## LiSrPO4 [P61]
r²SCAN results
square of the largest thickness-shear coupling factor k: 0.3 %
max. e31,f (clamped film): 0.20 C m⁻²
maximum energy harvesting figure of merit: 0.58 GPa

## Ag2MnGeS4 [I-4]
r2SCAN and HSE06 results
square of the largest thickness-shear coupling factor k: 8.0 %
max. e31,f (clamped film): 0.40 C m⁻²
maximum energy harvesting figure of merit: 2.2 GPa

## half-Heusler ErAuSn [F-43m]
r²SCAN results
square of the largest thickness-shear coupling factor k: 1.5 %
max. e31,f (clamped film): 0.40 C m⁻²
maximum energy harvesting figure of merit: 0.88 GPa

## Ba2Ga2SiO7 [P21]
r²SCAN results
square of the largest thickness-shear coupling factor k: 0.6 %
max. e31,f (clamped film): 0.18 C m⁻²
maximum energy harvesting figure of merit: 0.41 GPa

## Tl3AsS3 [R3m]
r2SCAN+rVV10 and r2SCAN results
square of the largest thickness-shear coupling factor k: 5.3 %
max. e31,f (clamped film): 0.28 C m⁻²
maximum energy harvesting figure of merit: 0.37 GPa

## Mg2ScNbO6 [R3]
r²SCAN results
square of the largest thickness-shear coupling factor k: 8.0 %
max. e31,f (clamped film): 1.18 C m⁻²
maximum energy harvesting figure of merit: 7.8 GPa

## hexagonal NaSm3SiS7 [P63]
r²SCAN results
square of the largest thickness-shear coupling factor k: 8.8 %
max. e31,f (clamped film): 0.96 C m⁻²
maximum energy harvesting figure of merit: 5.4 GPa

## orthorhombic perovskite bismuth indate [Pna21]
r²SCAN results
square of the largest thickness-shear coupling factor k: 18.3 %
max. e31,f (clamped film): 1.90 C m⁻²
maximum energy harvesting figure of merit: 15.5 GPa